DFT results

Q: What does transition-state theory on optB88-vdW//r2SCAN+rVV10 give for the reaction EtOH → OEt* + H* (by O-H scission, opening one of the surface's Si-N bonds; EtOH = ethanol) on amorphous Si3N4 with 4.3 NH2 and 4.3 NH per nm² (1.16 nm² cell, gas at 10 Pa) (remark: r2SCAN+rVV10 missed its lab check on sticking probabilities; its edge-sharing tetrahedra may be unusually reactive; one patch of a glass that a learned potential made; the slab has a lower form)?
A: The Arrhenius activation energy Ea with the adsorbed state as initial state, T = 250 °C is 1.22 eV, the log k (base 10, k in s⁻¹) for the surface reaction from the adsorbed state at 250 °C is 0.1, the log10 kr (reverse reaction, kr in s⁻¹) at 250 °C is -1.2 and the log10 of the forward rate per site in s⁻¹ at 250 °C, ignoring the reverse reaction is -4.3.

Q: What does transition-state theory on optB88-vdW//r2SCAN+rVV10 give for the reaction [C2H5O]* + HfI4 → I* + [C2H5O]HfI3 at a full inhibitor layer of ethanol (bound by EtOH + OH* → C2H5O* + H2O; 5.9 per nm²) on amorphous HfO2 film surface with an areal OH density of 6.7/nm² (1.19 nm² cell, gas at 10 Pa) (remark: not checked against measurements; from a constrained structure, not a true saddle; one patch of a glass that a learned potential made; the products lie above the transition state; with estimated vibrations)?
A: The Arrhenius activation energy Ea with the adsorbed state as initial state, T = 250 °C is 0.62 eV, the log k (base 10, k in s⁻¹) for the surface reaction from the adsorbed state at 250 °C is 6.0 and the log10 of the reaction probability per surface collision at 250 °C is -4.1.

Task: estimate the transition-state theory on ωB97M-V//r2SCAN+rVV10 result for the reaction O-H* + Hf(MeCp)2Me2 → O-Hf(MeCp)2Me* + CH4 (Hf(MeCp)2Me2 = dimethylbis(methylcyclopentadienyl)hafnium) at a full inhibitor layer of acetic acid (bound by AcOH + OH* → C2H3O2* + H2O; 3.4 per nm²), less one molecule per cell, on amorphous SiO2 film surface with an areal OH density of 4.1/nm² (1.45 nm² cell, gas at 10 Pa) (remark: not checked against measurements; an unconfirmed saddle; one patch of a glass that a learned potential made; the slab has a lower form; with estimated vibrations).
Answer: Arrhenius activation energy Ea with the adsorbed state as initial state, T = 250 °C 0.71 eV, log k (base 10, k in s⁻¹) for the surface reaction from the adsorbed state at 250 °C 4.4, log10 kr (reverse reaction, kr in s⁻¹) at 250 °C -12.3 and log10 of the reaction probability per surface collision at 250 °C -6.5

Q: What does transition-state theory on rev-vdW-DF2//r2SCAN+rVV10 give for the reaction [C4H9O3P]H* + MoO2Cl2 → [C4H9O3P]MoOCl2(OH)* at a full inhibitor layer of butylphosphonic acid (bound by BuPO3H2 + OH* → PC4H10O3* + H2O; 5.4 per nm²) on amorphous Al2O3 film surface with an areal OH density of 7.2/nm² (1.11 nm² cell, gas at 10 Pa) (remark: not checked against measurements; an unconfirmed saddle; one patch of a glass that a learned potential made; the reference layer relaxed to a lower form; the slab has a lower form; with estimated vibrations)?
A: The Arrhenius activation energy Ea with the adsorbed state as initial state, T = 400 °C is 1.28 eV, the log k (base 10, k in s⁻¹) for the surface reaction from the adsorbed state at 400 °C is 2.8, the log10 kr (reverse reaction, kr in s⁻¹) at 400 °C is 7.0 and the log10 of the forward rate per site in s⁻¹ at 400 °C, ignoring the reverse reaction is -8.2.

Task: estimate the transition-state theory on r2SCAN+rVV10 result for the reaction HfCp(NMe2)3 → C11H22HfN3* + H* (by C-H scission; HfCp(NMe2)3 = (cyclopentadienyl)tris(dimethylamido)hafnium) at a full inhibitor layer of ethanethiol (bound by EtSH → C2H5S* + ½ H2; 6.3 per nm²) on clean Ru(0001) (1.57 nm² cell, gas at 10 Pa) (remark: not checked against measurements; an unconfirmed saddle; with estimated vibrations).
Answer: Arrhenius activation energy Ea with the adsorbed state as initial state, T = 250 °C 2.58 eV, log10 of the pre-exponential factor for the reaction from the adsorbed state in s⁻¹ at 250 °C 8.4, log k (base 10, k in s⁻¹) for the surface reaction from the adsorbed state at 250 °C -16.5 and log10 of the reaction probability per surface collision at 250 °C -29.7

Task: estimate the transition-state theory on r2SCAN+rVV10 result for the reaction [O]* + MoCl5 → Cl* + [O]MoCl4 at a full inhibitor layer of butanoic acid (bound by nPrCOOH → C4H7O* + O* + ½ H2; 4.0 per nm²) on clean W(110) (1.48 nm² cell, gas at 10 Pa) (remark: not checked against measurements; an unconfirmed saddle; with estimated vibrations).
Answer: Arrhenius activation energy Ea with the adsorbed state as initial state, T = 400 °C 0.33 eV, log10 of the pre-exponential factor for the reaction from the adsorbed state in s⁻¹ at 400 °C 13.2, log k (base 10, k in s⁻¹) for the surface reaction from the adsorbed state at 400 °C 10.7 and log10 of the reaction probability per surface collision at 400 °C -6.6